HSE06+D3 predicts that a sheet of BiSeBr (P3m1) (2 layers) has a cleavage energy of 0.19 J m⁻².
r²SCAN predicts that C-site Si (Si_C) in Hf₄C₂SbTe (P6̄m2, no. 187) (1 in 8) has an energy of substitution of 1.74 eV.
r²SCAN predicts that MoCoGe4 (Pmc21) has a lattice constant a of 3.455 Å, a b-axis length of 8.090 Å, a c-axis length of 6.354 Å, a ρ_calc of 8.328 g cm⁻³, a mean nearest-neighbour distance of 2.489 Å and a shortest interatomic distance d_min of 2.376 Å.
TASK predicts that a nanosheet of CdCl2-type NiO₂ (2 layers) has a hole conductivity effective mass (directional harmonic mean) of 3.492 m0.
r²SCAN+SOC gives a (101̄1)-oriented Cu₂Ni₂Ru surface (R3̄m, no. 166) (6.6 Å film) a mean density of states in a window of roughly ±0.2 eV centred on EF of 1.166 states/eV per atom.
vdW-DF-C09 gives the (11-20) surface of CrIr2Pd (R-3m) (13.4 Å film) a workfunction of 4.66 eV.
r²SCAN+rVV10 predicts that a neutral O vacancy (site 1 of 3) in LiBa5Nb4O15 (R-3m) (25-atom cell) has a mean density of states in a window of roughly ±0.4 eV centred on EF of 0.281 states/eV per atom.
HSE predicts that Au-site Cu (Cu_Au) in Ag₆AuPd (P6̄m2, no. 187) (1 in 6) has an energy of substitution of 0.43 eV.